r2SCAN+rVV10 predicts that PmCuPBr (R-3m) has a formation energy of -1.38 eV per atom.